Calculated properties

rev-vdW-DF2 gives the dissociation of adsorbed (CH3)3CNH2 into adsorbed (CH3)3CNH and H on the Hf/N-terminated HfN(100) surface (remark: not checked against measurements) an energy change of the surface reaction, each species adsorbed on its own of -0.41 eV.
optB88-vdW//rev-vdW-DF2 predicts that RhCl(CO)2(a) → RhCl(CO)(a) + CO(a) on the rhodium (100) surface (remark: this method puts whole depositions too far uphill) has an energy change of the surface reaction, each species adsorbed on its own of -0.35 eV.
PBE0-D3(BJ) on r²SCAN+rVV10 geometries gives the reaction Zr-O + CH3OH → Zr-OCH3 + H-O of one molecule with one Zr-O bond in ZrO2 in non-crystalline form (bond selected as typical, Zr–O distance 2.05 Å, first shell of 6 O for the attacked Zr and 3 Zr for the leaving O, Zr–O–Zr angles involving the bond 99°, 125°) (remark: the same calculation in r2SCAN+rVV10 missed its lab check on reaction energies; a learned potential made the glass; other bonds change too; the search is unsure in glasses with a metal; the molecule splits at another bond first) a ΔrE relative to the infinitely separated molecule and glass, negative if exoergic of 2.31 eV.
rev-vdW-DF2 predicts that the reaction Ni(CH2CHCH2)(Cp)* → Ni(CH2CHCH2)* + (Cp)* on Ni/Si-terminated NiSi(010) (axes b < a < c) (remark: this method puts whole depositions too far uphill) has an energy change of the surface reaction, each species adsorbed on its own of -1.76 eV.
RPBE//rev-vdW-DF2 predicts that the reaction SiH2I2* → SiH2I* + I* on Si-terminated PtSi(011) (axes b < a < c) precovered with 6.3 I per nm² (simulation cell of 1.58 nm² in the surface plane) (remark: not checked against measurements; the surface itself rearranges) has an energy change of the surface reaction, each species adsorbed on its own of 2.29 eV.
r²SCAN+rVV10 gives the reaction OMe* → H2C=O* + H* (ligand's decomposition on a metal; following MeOH → OMe* + H) on bare Pt(111) (1.07 nm² cell) (remark: not checked against measurements; its electronic state is in doubt) an energy of reaction of -0.08 eV and a reaction energy for forming the product at the most favorable site found of -0.41 eV.
r²SCAN+rVV10//rev-vdW-DF2 gives Ta(CH3O)5(NH3)* dissociation into Ta(CH3O)4(NH3)* + CH3O* on the nitrogen-terminated (10-11) surface of ε-TaN (remark: this method puts whole depositions too far uphill) an energy change of the surface reaction, each species adsorbed on its own of -1.73 eV.
RPBE//rev-vdW-DF2 predicts that the surface reaction SiH4* → SiH3* + H* on silicon-terminated TaSi2(10-12) precovered with 3.9 N(CH3)2/nm² (simulation cell of 1.53 nm² in the surface plane) (remark: not checked against measurements; the layer rearranges into a higher form than its reference, and a lower one may exist; the surface itself rearranges) has an energy change of the surface reaction, each species adsorbed on its own of -0.50 eV.
r²SCAN+rVV10//rev-vdW-DF2 gives the reaction Si2H6* → SiH3SiH2* + H* on Ru/Si-terminated CsCl-type RuSi(110) precovered with 7.2 Cl per nm² (0.97 nm² cell) (remark: not checked against measurements; the surface itself rearranges; the layer rearranges into a higher form than its reference, and a lower one may exist; an adsorbate has partly split) an energy change of the surface reaction, each species adsorbed on its own of 0.35 eV.
optB88-vdW//rev-vdW-DF2 gives the reaction CH2OH* → CH2* + OH* on Co/Si-terminated CoSi2(110) (remark: not checked against measurements) an energy change of the surface reaction, each species adsorbed on its own of -1.45 eV.
ωB97M-V//r²SCAN+rVV10 predicts that the reaction O-H* + Cu(hfac)2 → O-Cu(hfac)* + Hhfac (first ligand exchange) on hydroxylated monoclinic HfO2(-111), with 2.3 terminal OH and 2.3 bridging OH per nm² (1.31 nm² cell) (remark: not checked against measurements) has a reaction energy from separated reactants to separated products of -0.39 eV, a reaction energy for the lowest-energy site found, between separated reactants and separated products of -0.49 eV, an E_rxn with the gaseous product still adsorbed, relative to the separated reactants of -1.71 eV and a desorption energy of the gaseous product of 1.32 eV.
RPBE//r²SCAN+rVV10 predicts that the reaction H* + H* → H2(g) (recombinative desorption) at two bonded surface atoms (Ga-H and As-H) on otherwise clean GaAs(110) under −1.5% in-plane strain (1.31 nm² slab cell) (remark: not checked against measurements) has an E_rxn to fully separated products of -0.22 eV, a reaction energy to the adsorbed products, before desorption of -0.12 eV and a desorption energy of the gaseous product of -0.09 eV.
r²SCAN+rVV10//rev-vdW-DF2 predicts that the reaction Ti(N(CH3)2)2(Cp)* → Ti(N(CH3)2)(Cp)* + N(CH3)2* on Si/Ti-terminated C54-TiSi2(131) (axes a < b < c) (remark: this method puts whole depositions too far uphill) has an energy change of the surface reaction, each species adsorbed on its own of -0.47 eV.
RPBE//rev-vdW-DF2 gives the elementary reaction Ir(acac)3(ads) + O(ads) → Ir(CH3C(O)CHC(CH2)O)(acac)2(ads) + OH(ads) on the Ir(100) surface (acac: acetylacetonate) (remark: this method puts whole depositions too far uphill) an energy change of the surface reaction, each species adsorbed on its own of -0.31 eV.
r²SCAN on r²SCAN+rVV10 geometries gives the reaction Ti-O + HF → Ti-F + H-O of one molecule with one Ti-O bond in SrTiO3 in non-crystalline form (at one 1.84 Å bond picked for a low product, with the attacked Ti bonded to 5 O, and the leaving O to 1 Ti and 4 Sr at angles of 89°, 95°, 105° and 159° to the bond) (remark: the same calculation in r2SCAN+rVV10 missed its lab check on reaction energies; a learned potential made the glass; other bonds change too; the search is unsure in glasses with a metal; the molecule falls apart with no barrier; the attacked bond doesn't fully break) a ΔrE relative to the infinitely separated molecule and glass, negative if exoergic of -2.07 eV.
r²SCAN+rVV10//rev-vdW-DF2 gives the reaction Si3H8* → SiH3SiH2SiH2* + H* on Si-terminated tetragonal MoSi2(112) precovered with 5.6 I per nm² (1.24 nm² cell) (remark: not checked against measurements; the surface itself rearranges; the layer rearranges into a higher form than its reference, and a lower one may exist; the search may have missed a lower arrangement of the layer) an energy change of the surface reaction, each species adsorbed on its own of -0.13 eV.
r²SCAN on r²SCAN+rVV10 geometries gives the reaction Ga-O + HF → Ga-F + H-O of one molecule with one Ga-O bond in Ga2O3 in non-crystalline form (bond selected as typical, Ga–O distance 2.01 Å, first shell of 6 O for the attacked Ga and 3 Ga for the leaving O, Ga–O–Ga angles involving the bond 107°, 131°) (remark: the same calculation in r2SCAN+rVV10 missed its lab check on reaction energies; a learned potential made the glass; other bonds change too; the search is unsure in glasses with a metal; the molecule falls apart with no barrier; the attacked bond doesn't fully break) a ΔrE relative to the infinitely separated molecule and glass, negative if exoergic of -0.24 eV.
r²SCAN+rVV10//rev-vdW-DF2 gives the reaction SiH3CH3* → SiH2CH3* + H* on Co/Si-terminated CoSi(100) precovered with 2.6 acac per nm² (1.56 nm² cell, acac: acetylacetonate) (remark: not checked against measurements; the slab's lower magnetic state isn't used) an energy change of the surface reaction, each species adsorbed on its own of -0.07 eV.
RPBE//rev-vdW-DF2 predicts that the dissociation of adsorbed AlH3Cl into adsorbed AlH3 and Cl on the Al/Ru-terminated RuAl(110) surface (remark: this method puts whole depositions too far uphill) has an energy change of the surface reaction, each species adsorbed on its own of -0.09 eV.
r²SCAN on r²SCAN+rVV10 geometries gives the reaction Se-Se + CH3OH → Se-OCH3 + H-Se of one molecule with one Se-Se bond in GeSe2 in non-crystalline form (single bond picked as typical, 2.35 Å, attacked Se with Se/Ge neighbour counts 1/1, leaving Se with Se/Ge counts 1/1, angle 97° to the bond) (remark: the same calculation in r2SCAN+rVV10 missed its lab check on reaction energies; a learned potential made the glass; includes a lasting rearrangement of the glass) a ΔrE relative to the infinitely separated molecule and glass, negative if exoergic of 1.60 eV.
rev-vdW-DF2 on r²SCAN+rVV10 geometries predicts that the reaction Zn-O + H2 → Zn-H + H-O of one molecule with one Zn-O bond in amorphous InGaZnO4 (at one 2.05 Å bond picked for a low transition state, with the attacked Zn bonded to 4 O, and the leaving O to 2 Ga and 2 Zn at angles of 99°, 113° and 126° to the bond) (remark: the same calculation in r2SCAN+rVV10 missed its lab check on reaction energies; a learned potential made the glass; other bonds change too; the search is unsure in glasses with a metal; reducing the cations instead may be far more favourable) has a ΔrE relative to the infinitely separated molecule and glass, negative if exoergic of 0.51 eV.
RPBE//rev-vdW-DF2 gives cyclo[C(CH3)CH2CH2CH2CH]* → cyclo[C(CH3)CH2CH2CHCH]* + H* on the Si-terminated ZrSi2(021) surface (axes c < a < b) (remark: not checked against measurements) an energy change of the surface reaction, each species adsorbed on its own of -0.26 eV.
rev-vdW-DF2 on r²SCAN+rVV10 geometries predicts that the reaction C=C + HCl → C(Cl)-CH of one molecule with one C=C bond in a-C:H with 36 at.% H (modeled as C96H54) (arithmetic mean across 3 typical bonds) (remark: the same calculation in r2SCAN+rVV10 missed its lab check on reaction energies; the glass is a bond-switching model) has a ΔrE relative to the infinitely separated molecule and glass, negative if exoergic of 1.15 eV.
RPBE//r²SCAN+rVV10 predicts that the etch step (*P)2(*PH)GaF → the surface without it + GaF(g) (GaF leaving; once the site has reacted with 1 HF) on unpassivated GaP(110) surface (lateral cell area of 1.25 nm²) (remark: not checked against measurements) has a ΔE to the separated products of 1.90 eV and a product desorption energy of 0.47 eV.